DFT results

tetragonal ZrPd₂ intermetallic in I4/mmm, in the TiPd₂ lattice by N12 -> electronic density of states near the Fermi level (within about 0.2 eV) 0.581 states/eV per atom
trigonal Ru₃CuAl₂ intermetallic in P3m1 by DFT (r2SCAN) -> electronic density of states near the Fermi level (within about 0.2 eV) 0.866 states/eV per atom, ħω_p (directional average) 4.307 eV, unscreened plasma energy in the basal plane 4.739 eV, Drude plasma energy ħω_p along the c axis 3.275 eV, (ρλ)_avg over directions 9.264 10⁻¹⁶ Ω m², ρλ perpendicular to the c-axis 7.767 10⁻¹⁶ Ω m²
tetragonal FeCo₂Sn₄ intermetallic in I4/mmm by DFT (r2SCAN) -> electronic density of states near the Fermi level (within about 0.2 eV) 0.594 states/eV per atom, DOS spin polarization near E_F -28.79 %, largest local spin magnetic moment μ_spin 2.239 μB
orthorhombic Sc₂TiN₂ (scandium titanium nitride) in Immm by hybrid DFT (HSE06) -> electronic density of states near the Fermi level (within about 0.2 eV) 0.451 states/eV per atom
tetragonal V₃Ta₅ intermetallic in P4/mmm by hybrid DFT (HSE06) -> electronic density of states near the Fermi level (within about 0.2 eV) 1.254 states/eV per atom
tetragonal Hf₃Sc₂Zn intermetallic in P4/mmm by hybrid DFT (HSE06) -> electronic density of states near the Fermi level (within about 0.2 eV) 0.870 states/eV per atom, G_VRH 41.37 GPa, Young's modulus (Voigt–Reuss–Hill average) 107.0 GPa, elastic modulus C11 141.5 GPa, elastic modulus C12 49.02 GPa, elastic modulus C13 69.57 GPa
Mo5Pt in Cmmm, on the lattice of V5Pt by DFT-PBEsol -> electronic density of states near the Fermi level (within about 0.2 eV) 0.953 states/eV per atom, ħω_p (directional average) 5.769 eV, (ρλ)_avg over directions 7.220 10⁻¹⁶ Ω m²
tetragonal Ta₂MoLi intermetallic in P4/mmm by hybrid DFT (HSE06) -> electronic density of states near the Fermi level (within about 0.2 eV) 0.625 states/eV per atom, avg. Fermi velocity v_F 4.717 10⁵ m/s
orthorhombic Sc₃P₂Se in Immm, in the Sc₃As₂Se lattice by r²SCAN+SOC -> electronic density of states near the Fermi level (within about 0.2 eV) 0.320 states/eV per atom
tetragonal W₅Mo₄ intermetallic in I4/mmm, (100)-plane biaxial strain: -3% by mBEEF -> electronic density of states near the Fermi level (within about 0.2 eV) 0.511 states/eV per atom
tetragonal Hf₄W intermetallic in I4/m by r²SCAN+SOC -> electronic density of states near the Fermi level (within about 0.2 eV) 1.180 states/eV per atom
Heusler MgNi₂Sb by optB88-vdW -> electronic density of states near the Fermi level (within about 0.2 eV) 0.446 states/eV per atom, avg. Fermi velocity v_F 5.923 10⁵ m/s
HfRhPdZn in I-4m2 by DFT-PBEsol -> electronic density of states near the Fermi level (within about 0.2 eV) 0.315 states/eV per atom, avg. Fermi velocity v_F 6.467 10⁵ m/s, G_VRH 67.25 GPa, Young's modulus (Voigt–Reuss–Hill average) 180.2 GPa, elastic modulus C11 233.2 GPa, elastic modulus C12 156.0 GPa
Hf3AgCu2 in P4/mmm by DFT (r2SCAN) -> electronic density of states near the Fermi level (within about 0.2 eV) 1.261 states/eV per atom, ħω_p (directional average) 3.580 eV, unscreened plasma energy in the basal plane 3.998 eV, Drude plasma energy ħω_p along the c axis 2.546 eV, (ρλ)_avg over directions 11.41 10⁻¹⁶ Ω m², ρλ perpendicular to the c-axis 9.127 10⁻¹⁶ Ω m²
trigonal CoPd₂In₂ intermetallic in P3m1 by hybrid DFT (HSE06) -> electronic density of states near the Fermi level (within about 0.2 eV) 0.363 states/eV per atom, DOS spin polarization near E_F -6.81 %, largest local spin magnetic moment μ_spin 2.036 μB
MoN in P63/mmc, -2.4% biaxial strain in the (11-20) plane by DFT-PBEsol -> electronic density of states near the Fermi level (within about 0.2 eV) 0.375 states/eV per atom, energy relative to the unstrained structure 29.37 meV atom⁻¹, avg. in-plane stress (+ = tension) -20.25 GPa
CaZnGa in P63/mmc, at 0.5 GPa by SG4 -> electronic density of states near the Fermi level (within about 0.2 eV) 0.396 states/eV per atom
orthorhombic BaIn₂ intermetallic in Imma, +1.5% biaxial strain in (001), no Poisson relaxation by DFT (r2SCAN) -> electronic density of states near the Fermi level (within about 0.2 eV) 0.193 states/eV per atom, energy relative to the unstrained structure 3.607 meV atom⁻¹, avg. in-plane stress (+ = tension) 1.127 GPa
trigonal platinum ditelluride in P3̄m1, strained +2.25% in shear between [11̄00] and [112̄0] by LDA (VWN) -> electronic density of states near the Fermi level (within about 0.2 eV) 0.422 states/eV per atom, avg. Fermi velocity v_F 5.154 10⁵ m/s
AlGa3N3Sb in Cm by BEEF-vdW -> electronic density of states near the Fermi level (within about 0.2 eV) 0.200 states/eV per atom
tetragonal La₃Au intermetallic in P4/mmm by DFT (LDA) -> electronic density of states near the Fermi level (within about 0.2 eV) 1.507 states/eV per atom, avg. Fermi velocity v_F 2.891 10⁵ m/s
TiZrGe in I4/mmm, on the lattice of TiVGe by DFT (r2SCAN) -> electronic density of states near the Fermi level (within about 0.2 eV) 0.439 states/eV per atom, ħω_p (directional average) 4.865 eV, unscreened plasma energy in the basal plane 5.347 eV, Drude plasma energy ħω_p along the c axis 3.719 eV, (ρλ)_avg over directions 12.38 10⁻¹⁶ Ω m², ρλ perpendicular to the c-axis 10.66 10⁻¹⁶ Ω m²
tetragonal In₂SnPb intermetallic in I4̄m2, uniaxial strain ∥ [010]: +2% by PBEsol+D3(BJ) -> electronic density of states near the Fermi level (within about 0.2 eV) 0.533 states/eV per atom
orthorhombic PbGe (lead germanide) in Pmm2 by DFT (r2SCAN) -> electronic density of states near the Fermi level (within about 0.2 eV) 0.155 states/eV per atom